Formula, Symmetry, System, Method, Remark, Result
triclinic Sr2AlGeAs, P-1, "V_{Sr}× defect (8-fold site), 30-atom cell, chemical potentials of the pure elements", PET-MAD-S 1.6 (machine-learned potential), -, E_form 3.77 eV
orthorhombic Pb3TeO4I2, Amm2, "(010)-oriented surface, 11.4 Å thick layer", SCAN+rVV10, doubtful: it includes the strain energy of another functional's geometry, specific surface energy 0.59 J m-2
monoclinic ordered AlTeBr0.5I0.5, Cm, "P_{Te} defect (site 1 of 2), 1 out of 12", HSE06+D3(BJ), -, theoretical largest spacing between adjacent energy levels near the Fermi level 2.546 eV; theoretical ε(lowest unoccupied) − ε(highest occupied) 0.000 eV
WPd3Au, Cm, -, EAM (force field), -, "shear modulus (VRH average) 34.54 GPa; VRH Young's modulus 96.60 GPa; highest Γ-point phonon frequency of the simulation cell 170.6 cm⁻¹; energy of mixing ΔE_mix (reference states: WPd4 and WAu4, both in space group I4/m) -18.30 meV per atom; Voigt-Reuss-Hill Poisson ratio ν_VRH 0.398; polycrystalline longitudinal sound velocity 3.749 km/s"
cubic LiCaCoH6, F-43m, "(110)-oriented surface, 4.7 Å thick layer", MACE-MPA-0+D3(BJ) (machine-learned potential), -, specific surface energy 0.82 J m-2
trigonal nickel(II) selenide, P-3m1, "sheet, layer count 2", r2SCAN+rVV10, -, average nearest-neighbor distance ⟨dNN⟩ 2.304 Å; out-of-plane distance between the outermost atoms 9.494 Å; mean layer spacing 6.291 Å
hexagonal SrPtZn, P6_3/mmc, "(11-20)-oriented surface, 8.7 Å thick layer", r2SCAN meta-GGA, -, specific surface energy 0.92 J m-2
TeSe2, C2, -, HSE06+D3, doubtful, electron band mass 0.23 mₑ